* Ba2LaTaO6 in Fm-3m: r2SCAN+rVV10 calculated direct band gap 4.060 eV
* BeCd3S2Se2 in R3m, +1% (10-10) biaxial strain: GW (G0W0 from r2SCAN) calculated band gap 1.8 eV